amorphous InGaZnO4 of low density (4.75 g/cm³), O atom (neighbours In at 2.14 Å (which has 5 O), Zn at 2.16 Å (4 O), In at 2.23 Å (5 O), In at 2.28 Å (5 O); 2.33 Å from the defect) at interstitial H (charge 0; as H on metal; nearest metals Zn at 1.7 Å, In at 2.6 Å, In at 2.8 Å, In at 3.0 Å and Ga at 3.2 Å) / HSE06 on r2SCAN geometries (remark: a learned potential made the glass; the structure isn't a minimum in HSE06; this form is never the stable one in HSE06) / s-projected atomic spin population (PAW sphere) 0.004 electrons / p component of the local spin magnetization in the PAW sphere 0.074 electrons